First-principles data

crystal, symmetry, theory, nearest-neighbour Na–F distance [Å], NN F–F separation [Å], nearest-neighbour Ba–F distance [Å], nearest-neighbour Rb–F distance [Å]
monoclinic Rb2Na2BaF7, C2/m, r²SCAN, 2.16, 2.29, 2.64, 2.71